Simulation summary

compound  space group  case  theory  remark  result
Cu4NaSe3S  P3m1  -  PBEsol  -  calculated band gap 0.00 eV
Pb6Sn2Se3Te5  Amm2  neutral Se-on-Pb antisite (next to 5 Se and 1 Te), 32-atom cell, from the pure elements  PBEsol  -  energy of formation 2.21 eV
FeBa3C4  P-1  -  HSE06  -  DOS near EF (about ±0.4 eV) 0.281 states/eV per atom; spin polarization P close to the Fermi level -10.67 %; maximum local spin moment 2.236 Bohr magnetons
CuPd4Sr2Si3  P-4m2  antimony atom occupying a silicon lattice site (Sb_Si) (4-fold site), sublattice concentration 1/12  HSE06  doubtful: it includes the strain energy of another functional's geometry  substitution energy E_sub -0.74 eV
Ga3NiSc3Ge2(10-10) surface  P-62m  17.2 Å thin film  HSE06  -  calculated band gap 0.00 eV
Al3In2P2As3  Cm  silicon atom occupying a phosphorus lattice site (Si_P) (next to 4 Al), sublattice concentration 1/6  AM05  doubtful: it includes the strain energy of another functional's geometry  substitution energy E_sub 1.96 eV
ZnRhRuTi  F-43m  -  PBEsol  -  E_form -0.55 eV atom⁻¹
Ga6PSb5  C2  -  PET-OMat-S (machine-learned potential)  -  transverse elastic wave velocity in the polycrystal 2.416 km s⁻¹; θD^el 261.7 K
NiSeS  R-3m  sheet, 1 layer  rVV10  -  DOS near EF (about ±0.2 eV) 0.483 states/eV per atom
Zr4PdAg  P4/mmm  neutral Zr vacancy (12-fold site), 24-atom cell, from the pure elements  r2SCAN+SOC  doubtful: it includes the strain energy of another functional's geometry  energy of formation 3.04 eV
strontium hexafluorogermanate(11-20) surface  R-3m  7.1 Å thin film  HSE06  -  calculated band gap 8.47 eV
Zn2SrBa  R3m  neutral zinc vacancy defect (Vac_Zn) (site 1 of 2), 28 atoms per supercell  HSE06  -  DOS near EF (about ±0.4 eV) 0.833 states/eV per atom
Si3CGe2  Cm  neutral silicon vacancy defect (Vac_Si) (site 1 of 3), 36 atoms per supercell  HSE06  -  DOS near EF (about ±0.4 eV) 0.155 states/eV per atom
laitakarite (Bi4Se3)  -  tellurium atom occupying a selenium lattice site (Te_Se) (3-fold site), sublattice concentration 1/12  HSE06+D3(BJ)  -  calculated energy gap between occupied and unoccupied states 0.000 eV
Ti2ZrMoC4  R3m  (11-20) surface, 6.2 Å film  PET-OMAD-S (machine-learned potential)  -  specific surface energy 3.25 J/m2
MoNbTa2Se8  P-6m2  vanadium atom occupying a niobium lattice site, sublattice concentration 1/4  BEEF-vdW  doubtful: it includes the strain energy of another functional's geometry  substitution energy E_sub 0.52 eV